Simulation summary

[G₀W₀@r2SCAN] Ag3Cd3In (space group I4mm, #107), start: r²SCAN: τe at 2 eV (G₀W₀) = 20.9 fs, inelastic mean free path (IMFP) of 2 eV electrons from G₀W₀ = 26.4 nm, G0W0 quasiparticle lifetime of holes 2 eV below the Fermi level = 13.5 fs, inelastic mean free path (IMFP) of 2 eV holes from G₀W₀ = 15.8 nm, inelastic mean free path (IMFP) of 5 eV electrons from G₀W₀ = 5.0 nm